Simulation summary

| formula | space group | functional | result |
|---|---|---|---|
| H2SI2 | P21/c | r²SCAN+rVV10 | mean Bader effective charge Q<sub>B</sub> of H 0.07 e; mean Bader effective charge Q<sub>B</sub> of S 0.05 e; mean Bader effective charge Q<sub>B</sub> of I -0.09 e |
| C<sub>21</sub>H<sub>28</sub>Cl<sub>6</sub>O<sub>3</sub> | P1 | r²SCAN+rVV10 | electron band mass 7.30 mₑ |
| MgAgAu<sub>14</sub> | P4/mmm | DFT (r2SCAN) | mean interband ε″ (800–2500 nm) 16 |
| eta-Nb3Fe3N | Fd-3m | DFT (r2SCAN) | 4d orbital population per Nb atom (occupied states) 4.1; Nb 4d-band center vs. E<sub>F</sub> (occupied states) -2.66 eV; 3d orbital population per Fe atom (occupied states) 6.7; Fe 3d-band center vs. E<sub>F</sub> (occupied states) -2.75 eV; 2p orbital population per N atom (occupied states) 4.0; N 2p-band center vs. E<sub>F</sub> (occupied states) -6.09 eV |
| Nb<sub>4</sub>SnC<sub>2</sub>N | P-6m2 | DFT (r2SCAN) | formation enthalpy -0.69 eV atom⁻¹ |
| Ba<sub>3</sub>Si<sub>4</sub> | Immm | DFT (r2SCAN) | imaginary part of the dielectric constant due to interband transitions at 0.5 eV 24; imaginary part of the dielectric constant due to interband transitions at 0.75 eV 24; imaginary part of the dielectric constant due to interband transitions at 1 eV 22; imaginary part of the dielectric constant due to interband transitions at 1.25 eV 12; imaginary part of the dielectric constant due to interband transitions at 1.5 eV 8.4; imaginary part of the dielectric constant due to interband transitions at 2 eV 6.7 |
| KTi2Cl7 | P21/m | r²SCAN+U+rVV10 | mean atomic volume 24.9 Å³/atom |
| MoNi<sub>2</sub>Au | P4/mmm | DFT (r2SCAN) | width of the hyperbolic region 0.00 eV; mean interband ε″ (800–2500 nm) 46 |
| BaCa<sub>2</sub>Pt<sub>9</sub> | R-3m | DFT (r2SCAN) | absolute value of eQV_zz/h at the calcium nucleus 0.388 MHz; Ca NQR frequency ν<sub>NQR</sub> (highest line) 0.083 MHz |
| Ti<sub>4</sub>SiB | P4/mcc | DFT (r2SCAN) | shear modulus G 107 GPa; E-modulus 262 GPa; Poisson ratio 0.22; ρ 4.54 g cm⁻³; bulk modulus of elasticity 158 GPa; A^U 0.08 |
| NbVSe<sub>4</sub> | P2/m | r²SCAN+rVV10 | stiffness coefficient c<sub>46</sub> -0.2 GPa |
| LaScTiIr<sub>2</sub> | I-4m2 | DFT (r2SCAN) | ρ × λ (worst axis) 27.6 ×10⁻¹⁶ Ω m² |